Computed values

We ran r²SCAN on an O atom (bonded to 3 Ga; 2.34 Å from the defect) at an O vacancy (charge 0; the missing O was bonded to 3 Ga; nearest metals Ga at 1.5 Å, Ga at 1.7 Å, Ga at 2.5 Å, Ga at 3.3 Å and Ga at 3.5 Å) in amorphous In-Ga-Zn oxide (In:Ga:Zn = 1:4:1) (remark: such values missed their lab check; a learned potential made the glass) and found that its C_Q(¹⁷O) is 4.61 MHz and its asymmetry parameter η of the electric field gradient tensor is 0.25.
We ran r²SCAN on an O atom (bonded to 2 Ga and 1 Zn; 2.90 Å from the defect) at an O vacancy holding one H (charge -1; as H on metal; the missing O was bonded to 1 In, 1 Ga and 1 Zn; nearest metals Zn at 1.7 Å, Ga at 1.9 Å, In at 2.6 Å, Ga at 3.0 Å and Ga at 3.4 Å) in amorphous In-Ga-Zn-O (In:Ga:Zn = 1:2:1) (remark: such values missed their lab check; a learned potential made the glass; it may ionize in a larger cell; metals trap two of the electrons, and in HSE06 such forms are almost never as stable as charge +1) and found that its C_Q(¹⁷O) is 5.33 MHz and its asymmetry parameter η of the electric field gradient tensor is 0.04.
We ran HSE06 on r2SCAN geometries on an O atom (bonded to 1 Ga and 2 Zn; 3.47 Å from the defect) at interstitial H (charge -1; as H on metal; nearest metals Zn at 1.6 Å, Zn at 1.7 Å, Ga at 2.5 Å, Zn at 2.9 Å and Zn at 2.9 Å) in a-Ga-Zn-O (cation ratio Ga:Zn = 1:2) (remark: such values missed their lab check; a learned potential made the glass; usually not the lowest form at this charge; includes a lasting rearrangement of the glass) and found that its C_Q(¹⁷O) is 4.94 MHz.
We ran LAK on r2SCAN geometries on an O atom (bonded to 1 In and 2 Ga at 1.83 to 2.09 Å) in amorphous In-Ga-Zn-O (In:Ga:Zn = 2:3:1) (pristine structure from quench run 5) (remark: such values missed their lab check; a learned potential made the glass) and found that its C_Q(¹⁷O) is 4.45 MHz.
We ran r²SCAN on an O atom (bonded to 2 Ga and 2 Zn; to 2 Ga and 1 Zn without the defect; 2.92 Å from the defect) at interstitial H (charge +1; as a hydroxyl; nearest metals Ga at 2.3 Å, Zn at 2.6 Å, Zn at 2.6 Å, Ga at 3.0 Å and Zn at 3.3 Å) in a-Ga-Zn-O (cation ratio Ga:Zn = 2:1) (remark: such values missed their lab check; a learned potential made the glass; the sign means little, as η is near 1) and found that its C_Q(¹⁷O) is -2.88 MHz and its asymmetry parameter η of the electric field gradient tensor is 0.90.
When an O atom (bonded to 3 In and 1 Zn; 2.76 Å from the defect) at interstitial H (charge +1; as a hydroxyl; nearest metals Zn at 2.2 Å, Zn at 2.5 Å, In at 2.6 Å, In at 2.6 Å and In at 2.8 Å) in a-In-Zn-O (cation ratio In:Zn = 1:2) is calculated with r²SCAN (remark: such values missed their lab check; a learned potential made the glass), the C_Q(¹⁷O) is 1.08 MHz and the asymmetry parameter η of the electric field gradient tensor is 0.36.
We ran LAK on r2SCAN geometries on an O atom (bonded to 1 In and 2 Ga; 2.75 Å from the defect) at an O vacancy holding two H (charge 0; as two H on metals; the missing O was bonded to 4 In; nearest metals In at 2.1 Å, In at 2.2 Å, In at 2.5 Å, In at 2.5 Å and Ga at 3.6 Å) in amorphous In-Ga-Zn-O (In:Ga:Zn = 3:1:2) (remark: such values missed their lab check; a learned potential made the glass) and found that its C_Q(¹⁷O) is 5.27 MHz.
When an O atom (bonded to 1 In and 3 Zn; 3.65 Å from the defect) at interstitial H (charge -1; as H on metal; nearest metals Zn at 1.7 Å, Zn at 1.7 Å, Zn at 2.9 Å, Zn at 3.1 Å and Zn at 3.2 Å) in a-In-Zn-O (cation ratio In:Zn = 1:5) is calculated with LAK on r2SCAN geometries (remark: such values missed their lab check; a learned potential made the glass; usually not the lowest form at this charge), the C_Q(¹⁷O) is -2.56 MHz.